Calculated properties

Crystal; Case; Functional; Quadrupole coupling eQVzz/h of ²⁷Al [MHz]; Net spin on the atom (in its Voronoi cell) [electrons]
wurtzite AlN; Cr replacing Al, charge +1, spin 1, about C3v symmetry, nucleus: Al with 4 N at 1.88 to 1.93 Å, 3.11 Å from the atom with the most spin, mean of 3 alike; DD-PBE0 on HSE06 geometries; 3.64; 0.005